Rh4Zr11B25 [P-3m1, #164] by r2SCAN => volume 10.4 Å³ per atom
ordered Ta1.25Nb0.75O5 [C2/m, #12] by r2SCAN => bulk modulus 174 GPa